Calculated properties

Task: estimate the LAK on r2SCAN geometries result for an O atom (neighbours Ga at 1.86 Å (which has 5 O), Ga at 1.96 Å (5 O), Zn at 2.00 Å (5 O); 2.21 Å from the defect) at an O vacancy holding one H (charge 0; as H on metal; the missing O was bonded to 2 Ga; nearest metals Ga at 1.8 Å, Ga at 2.5 Å, Zn at 2.7 Å, Ga at 2.8 Å and Zn at 3.0 Å) in a-InGaZnO (In:Ga:Zn = 1:4:1) (remark: not checked against measurements; a learned potential made the glass; this form is never the stable one in HSE06).
Answer: A_iso(¹⁷O) -78.0 MHz, ¹⁷O hyperfine coupling A_xx (smallest-magnitude principal value) -55.0 MHz, principal ¹⁷O HFCC (middle in magnitude) -56.0 MHz and ¹⁷O hyperfine principal value (largest in magnitude) -124 MHz

Task: estimate the HSE06 on r2SCAN geometries result for an O atom (neighbours Ga at 1.80 Å (which has 3 O), Ga at 1.83 Å (4 O), Zn at 2.01 Å (4 O); 2.52 Å from the defect) at an O vacancy (charge +1; the missing O was bonded to 3 Ga; nearest metals Ga at 1.9 Å, Ga at 1.9 Å, Ga at 2.2 Å, Ga at 2.9 Å and Zn at 3.4 Å) in melt-quenched amorphous InGaZnO4 (quench rate 3 K/ps) (remark: not checked against measurements; a learned potential made the glass; this form is never the stable one in HSE06).
Answer: A_iso(¹⁷O) -44.0 MHz, ¹⁷O hyperfine coupling A_xx (smallest-magnitude principal value) -31.0 MHz, principal ¹⁷O HFCC (middle in magnitude) -31.8 MHz and ¹⁷O hyperfine principal value (largest in magnitude) -69.2 MHz

Task: estimate the LAK on r2SCAN geometries result for an O atom (neighbours Ga at 1.82 Å (which has 4 O), Zn at 1.92 Å (4 O), Zn at 1.97 Å (4 O); 2.42 Å from the defect) at interstitial H (charge 0; as H on metal; nearest metals Zn at 1.8 Å, Zn at 1.9 Å, Zn at 2.2 Å, Zn at 2.6 Å and Zn at 2.8 Å) in gallium zinc oxide (amorphous, 1 Ga per 1 Zn) (remark: a learned potential made the glass; the structure isn't a minimum in HSE06; this form is never the stable one in HSE06).
Answer: A_iso(¹⁷O) -43.0 MHz, ¹⁷O hyperfine coupling A_xx (smallest-magnitude principal value) -25.0 MHz, principal ¹⁷O HFCC (middle in magnitude) -25.3 MHz and ¹⁷O hyperfine principal value (largest in magnitude) -78.9 MHz

Q: What does LAK on r2SCAN geometries give for an O atom (neighbours Ga at 1.85 Å (which has 4 O), Zn at 1.93 Å (4 O), Zn at 1.98 Å (4 O); H at 2.18 Å; 2.18 Å from the defect) at interstitial H (charge 0; as H on metal; nearest metals Zn at 1.8 Å, Zn at 1.8 Å, Ga at 2.9 Å, Ga at 2.9 Å and Zn at 3.2 Å) in a-InGaZnO (In:Ga:Zn = 1:3:6) (remark: a learned potential made the glass; the structure isn't a minimum in HSE06; this form is never the stable one in HSE06)?
A: The A_iso(¹⁷O) is -60.0 MHz, the ¹⁷O hyperfine coupling A_xx (smallest-magnitude principal value) is -25.0 MHz, the principal ¹⁷O HFCC (middle in magnitude) is -25.0 MHz and the ¹⁷O hyperfine principal value (largest in magnitude) is -131 MHz.

Task: estimate the LAK on r2SCAN geometries result for an O atom (neighbours Ga at 1.88 Å (which has 5 O), Zn at 2.06 Å (4 O), Zn at 2.07 Å (4 O), In at 2.21 Å (6 O); H at 2.21 Å; 2.21 Å from the defect) at interstitial H (charge 0; as H on metal; nearest metals Zn at 1.8 Å, Zn at 1.9 Å, In at 2.0 Å, Zn at 2.4 Å and Ga at 3.2 Å) in amorphous In-Ga-Zn oxide (In:Ga:Zn = 2:1:1) (remark: a learned potential made the glass; this form is never the stable one in HSE06).
Answer: A_iso(¹⁷O) -48.5 MHz, ¹⁷O hyperfine coupling A_xx (smallest-magnitude principal value) -30.7 MHz, principal ¹⁷O HFCC (middle in magnitude) -30.8 MHz and ¹⁷O hyperfine principal value (largest in magnitude) -84.0 MHz

Q: What does HSE06 on r2SCAN geometries give for an O atom (neighbours Zn at 2.11 Å (which has 4 O), In at 2.12 Å (5 O), In at 2.15 Å (5 O), In at 2.22 Å (6 O); 3.47 Å from the defect) at an O vacancy (charge +1; the missing O was bonded to 3 In and 1 Zn; nearest metals Zn at 1.8 Å, In at 2.1 Å, In at 2.1 Å, In at 2.9 Å and In at 3.1 Å) in indium zinc oxide (amorphous, 1 In per 1 Zn) (remark: not checked against measurements; a learned potential made the glass; it may ionize in a larger cell; this form is never the stable one in HSE06)?
A: The A_iso(¹⁷O) is -47.7 MHz, the ¹⁷O hyperfine coupling A_xx (smallest-magnitude principal value) is -38.2 MHz, the principal ¹⁷O HFCC (middle in magnitude) is -38.3 MHz and the ¹⁷O hyperfine principal value (largest in magnitude) is -66.6 MHz.

Task: estimate the HSE06 on r2SCAN geometries result for an O atom (neighbours Ga at 1.83 Å (which has 3 O), Ga at 1.83 Å (4 O), In at 2.19 Å (5 O); 3.41 Å from the defect) at an O vacancy holding one H (charge 0; as H on metal; the missing O was bonded to 1 In and 2 Ga; nearest metals Ga at 1.6 Å, Ga at 1.9 Å, In at 2.5 Å, Zn at 3.3 Å and In at 3.5 Å) in a-InGaZnO (In:Ga:Zn = 1:3:2) (remark: not checked against measurements; a learned potential made the glass; it may ionize in a larger cell; this form is never the stable one in HSE06).
Answer: A_iso(¹⁷O) -46.1 MHz, ¹⁷O hyperfine coupling A_xx (smallest-magnitude principal value) -35.6 MHz, principal ¹⁷O HFCC (middle in magnitude) -36.1 MHz and ¹⁷O hyperfine principal value (largest in magnitude) -66.5 MHz

Task: estimate the HSE06 on r2SCAN geometries result for an O atom (neighbours In at 2.11 Å (which has 5 O), In at 2.21 Å (5 O), In at 2.21 Å (6 O), In at 2.34 Å (7 O); 2.97 Å from the defect) at an O vacancy holding two H (charge +1; as H2; the missing O was bonded to 1 In and 2 Ga; nearest metals Ga at 1.8 Å, In at 2.1 Å, Ga at 3.0 Å, Ga at 3.0 Å and Ga at 3.2 Å) in indium gallium oxide (amorphous, 1 In per 1 Ga) (remark: not checked against measurements; a learned potential made the glass; it may ionize in a larger cell; this form is never the stable one in HSE06).
Answer: A_iso(¹⁷O) -90.0 MHz, ¹⁷O hyperfine coupling A_xx (smallest-magnitude principal value) -76.0 MHz, principal ¹⁷O HFCC (middle in magnitude) -77.0 MHz and ¹⁷O hyperfine principal value (largest in magnitude) -118 MHz

Task: estimate the DFT (r2SCAN) result for an O atom (neighbours Ga at 1.85 Å (which has 4 O), Ga at 2.16 Å (5 O), In at 2.18 Å (4 O), Ga at 2.33 Å (6 O); 2.43 Å from the defect) at an O vacancy holding one H (charge 0; as H on metal; the missing O was bonded to 3 Ga; nearest metals Ga at 1.8 Å, Ga at 2.1 Å, Ga at 2.3 Å, Ga at 3.2 Å and Ga at 3.3 Å) in indium gallium oxide (amorphous, 1 In per 5 Ga) (remark: not checked against measurements; a learned potential made the glass; it may ionize in a larger cell; this form is never the stable one in HSE06).
Answer: A_iso(¹⁷O) -69.0 MHz, ¹⁷O hyperfine coupling A_xx (smallest-magnitude principal value) -54.0 MHz, principal ¹⁷O HFCC (middle in magnitude) -54.0 MHz and ¹⁷O hyperfine principal value (largest in magnitude) -97.0 MHz

Q: What does DFT (r2SCAN) give for an O atom (neighbours In at 2.12 Å (which has 5 O), In at 2.21 Å (4 O), In at 2.23 Å (6 O), In at 2.24 Å (6 O); 2.43 Å from the defect) at an O vacancy holding one H (charge 0; as H on metal; the missing O was bonded to 2 In, 1 Ga and 1 Zn; nearest metals In at 2.0 Å, In at 2.1 Å, In at 2.5 Å, Zn at 2.6 Å and Ga at 3.2 Å) in a-InGaZnO (In:Ga:Zn = 3:1:1) (remark: not checked against measurements; a learned potential made the glass; this form is never the stable one in HSE06)?
A: The A_iso(¹⁷O) is -59.8 MHz, the ¹⁷O hyperfine coupling A_xx (smallest-magnitude principal value) is -46.6 MHz, the principal ¹⁷O HFCC (middle in magnitude) is -46.8 MHz and the ¹⁷O hyperfine principal value (largest in magnitude) is -86.1 MHz.

Task: estimate the DFT (r2SCAN) result for an O atom (neighbours Ga at 1.80 Å (which has 4 O), Ga at 1.89 Å (4 O), Ga at 2.22 Å (4 O); 2.21 Å from the defect) at an O vacancy (charge +1; the missing O was bonded to 3 Ga; nearest metals Ga at 1.5 Å, Ga at 1.8 Å, Ga at 2.3 Å, Ga at 3.2 Å and Ga at 3.3 Å) in amorphous Ga2O3 (remark: not checked against measurements; a learned potential made the glass; this form is never the stable one in HSE06).
Answer: A_iso(¹⁷O) -56.5 MHz, ¹⁷O hyperfine coupling A_xx (smallest-magnitude principal value) -44.8 MHz, principal ¹⁷O HFCC (middle in magnitude) -45.2 MHz and ¹⁷O hyperfine principal value (largest in magnitude) -79.5 MHz

Q: What does HSE06 on r2SCAN geometries give for an O atom (neighbours Ga at 1.87 Å (which has 4 O), Ga at 1.87 Å (4 O), Ga at 1.89 Å (4 O); 2.83 Å from the defect) at an O vacancy holding one H (charge 0; as H on metal; the missing O was bonded to 3 Ga; nearest metals Ga at 1.7 Å, Ga at 1.8 Å, Ga at 2.0 Å, Ga at 3.2 Å and Ga at 3.5 Å) in amorphous Ga-Zn oxide (Ga:Zn = 5:1) (remark: not checked against measurements; a learned potential made the glass; this form is never the stable one in HSE06)?
A: The A_iso(¹⁷O) is -76.1 MHz, the ¹⁷O hyperfine coupling A_xx (smallest-magnitude principal value) is -68.0 MHz, the principal ¹⁷O HFCC (middle in magnitude) is -68.6 MHz and the ¹⁷O hyperfine principal value (largest in magnitude) is -91.8 MHz.